Relaxed structures from a DFT study of AlMe2Cl adsorbed on bare Cu(100)

They can include metastable forms and reference structures, such as a clean host or a free molecule. Learned potentials proposed many of the starting structures, and made any amorphous part.

A slab (Cu64), relaxed in rev-vdW-DF2 with the first 32 atoms held:
64
Lattice="10.204 0 0 0 10.204 0 0 0 26.3458" pbc="T T F"
Cu 1.276 1.276 5.066
Cu 3.826 1.276 5.066
Cu 6.378 1.276 5.066
Cu 8.928 1.276 5.066
Cu 1.276 3.826 5.066
Cu 3.826 3.826 5.066
Cu 6.378 3.826 5.066
Cu 8.928 3.826 5.066
Cu 1.276 6.378 5.066
Cu 3.826 6.378 5.066
Cu 6.378 6.378 5.066
Cu 8.928 6.378 5.066
Cu 1.276 8.928 5.066
Cu 3.826 8.928 5.066
Cu 6.378 8.928 5.066
Cu 8.928 8.928 5.066
Cu 0 0 6.87
Cu 2.551 0 6.87
Cu 5.102 0 6.87
Cu 7.653 0 6.87
Cu 0 2.551 6.87
Cu 2.551 2.551 6.87
Cu 5.102 2.551 6.87
Cu 7.653 2.551 6.87
Cu 0 5.102 6.87
Cu 2.551 5.102 6.87
Cu 5.102 5.102 6.87
Cu 7.653 5.102 6.87
Cu 0 7.653 6.87
Cu 2.551 7.653 6.87
Cu 5.102 7.653 6.87
Cu 7.653 7.653 6.87
Cu 1.276 1.276 8.686
Cu 3.827 1.276 8.686
Cu 6.378 1.276 8.686
Cu 8.929 1.276 8.686
Cu 1.276 3.827 8.686
Cu 3.827 3.827 8.686
Cu 6.378 3.827 8.686
Cu 8.928 3.827 8.686
Cu 1.276 6.378 8.686
Cu 3.827 6.378 8.686
Cu 6.378 6.378 8.685
Cu 8.928 6.378 8.686
Cu 1.276 8.929 8.686
Cu 3.827 8.928 8.686
Cu 6.378 8.929 8.686
Cu 8.929 8.929 8.686
Cu 0 0 10.447
Cu 2.551 0 10.447
Cu 5.102 0 10.447
Cu 7.653 0.001 10.447
Cu 0 2.551 10.447
Cu 2.551 2.551 10.447
Cu 5.102 2.551 10.447
Cu 7.653 2.551 10.447
Cu 0 5.102 10.447
Cu 2.551 5.102 10.447
Cu 5.103 5.103 10.448
Cu 7.652 5.103 10.447
Cu 0.001 7.653 10.447
Cu 2.551 7.653 10.447
Cu 5.102 7.653 10.447
Cu 7.653 7.653 10.445
